DFT results

| compound | space group | theory | mixing energy relative to Cu3VSe4 and Cu3VS4 in the P-43m structure [meV per atom] |
|---|---|---|---|
| orthorhombic VCu3Se2S2 | Cmm2 | DFT-PBEsol | -3.172 |